Simulation summary

Task: estimate the transition-state theory on r2SCAN+rVV10 result for the reaction MoO2Cl2 → MoO2Cl* + Cl* at a full inhibitor layer of (dimethylamino)trimethylsilane (bound by SiMe3(NMe2) + H* → SiC3H9* + C2H7N; 3.1 per nm²) on hydroxylated monoclinic HfO2(-111) slab with a terminal OH density of 2.3 nm⁻² and a bridging OH density of 2.3 nm⁻² (1.31 nm² cell, gas at 10 Pa) (remark: not checked against measurements; from a constrained structure, not a true saddle; in the adsorbed product the ligand only bridges to the surface; the top may be a constrained point on the way into the layer; the top of the way in, as none of the reaction's own was located; with estimated vibrations).
Answer: log10 of the reverse rate constant in s⁻¹ (400 °C) 4.3

Task: estimate the transition-state theory on optB88-vdW//r2SCAN+rVV10 result for the reaction Ru(tmm)(CO)3 → Ru(tmm)(CO)2* + CO* (Ru(tmm)(CO)3 = tricarbonyl(trimethylenemethane)ruthenium) at a full inhibitor layer of isopropanol (bound by iPrOH → C3H7O* + ½ H2; 5.0 per nm²), less one molecule per cell, on TiN (100), bare (1.78 nm² cell, gas at 10 Pa) (remark: not checked against measurements; from a constrained structure, not a true saddle; the top may be a constrained point on the way into the layer; with estimated vibrations).
Answer: log10 of the reverse rate constant in s⁻¹ (250 °C) 7.3

Q: What does transition-state theory on optB88-vdW//r2SCAN+rVV10 give for the reaction Hf(NMe2)4 → C8H23HfN4* + H* (by C-H scission; Hf(NMe2)4 = tetrakis(dimethylamido)hafnium) at a full inhibitor layer of butylsilane (bound by SiH3(nBu) → SiC4H11* + ½ H2; 4.7 per nm²) on bare W(110) (1.48 nm² cell, gas at 10 Pa) (remark: not checked against measurements; a product has no bond to the surface, and might desorb; with estimated vibrations)?
A: The log10 of the reverse rate constant in s⁻¹ (250 °C) is 2.9.

Q: What does transition-state theory on optB88-vdW//r2SCAN+rVV10 give for the reaction Ru(tmm)(CO)3 → Ru(tmm)(CO)2* + CO* (Ru(tmm)(CO)3 = tricarbonyl(trimethylenemethane)ruthenium) at a full inhibitor layer of hexafluoroacetylacetone (enol) (bound by Hhfac → C5HO2F6* + ½ H2; 2.7 per nm²) on Cu (111), bare (1.48 nm² cell, gas at 10 Pa) (remark: not checked against measurements; a higher saddle may lie on the way; a product has no bond to the surface, and might desorb; from a constrained structure, not a true saddle; the inhibitors move aside, over an unknown barrier; with estimated vibrations)?
A: The log10 of the reverse rate constant in s⁻¹ (250 °C) is 3.0.

Task: estimate the transition-state theory on rev-vdW-DF2//r2SCAN+rVV10 result for the reaction Ru(EtCp)2 → C14H17Ru* + H* (by C-H scission; Ru(EtCp)2 = bis(ethylcyclopentadienyl)ruthenium) at a full inhibitor layer of aniline (bound by aniline → C6H6N* + ½ H2; 3.3 per nm²) on Ru (10-10), bare (0.92 nm² cell, gas at 10 Pa) (remark: not checked against measurements; its electronic state is in doubt; r2SCAN+rVV10's magnetism here may be an artefact; the inhibitors move aside, over an unknown barrier; with estimated vibrations).
Answer: log10 of the reverse rate constant in s⁻¹ (250 °C) 9.5 and log10 of the reaction probability per collision (250 °C) -15.5

Task: estimate the transition-state theory on r2SCAN+rVV10 result for the reaction O-H* + Y(MeCp)3 → O-Y(MeCp)2* + MeCpH (Y(MeCp)3 = tris(methylcyclopentadienyl)yttrium) at a full inhibitor layer of (dimethylamino)trimethylsilane (bound by SiMe3(NMe2) + H* → SiC3H9* + C2H7N; 2.8 per nm²) on amorphous SiO2 with 4.1×10¹⁴ OH/cm² (1.45 nm² cell, gas at 10 Pa) (remark: not checked against measurements; a product has no bond to the surface, and might desorb; a spectator ligand has slipped on or left its metal; one patch of a glass that a learned potential made; other bonds change too; the slab has a lower form; with estimated vibrations).
Answer: log10 of the reverse rate constant in s⁻¹ (250 °C) 7.5

Q: What does transition-state theory on rev-vdW-DF2//r2SCAN+rVV10 give for the reaction O-H* + Hf(OiPr)4 → O-Hf(OiPr)3* + iPrOH (Hf(OiPr)4 = tetraisopropoxohafnium) on amorphous Al2O3 with 7.2×10¹⁴ OH/cm² (2.22 nm² cell, gas at 10 Pa) (remark: this method missed its lab check on sticking probabilities; a lower path may exist; one patch of a glass that a learned potential made; the slab has a lower form)?
A: The log10 of the reverse rate constant in s⁻¹ (250 °C) is 9.9.